r2SCAN+rVV10 gives monoclinic ordered CdGeAs1.5P0.5(11-1) [C2, no. 5] an E_surf of 0.74 J/m².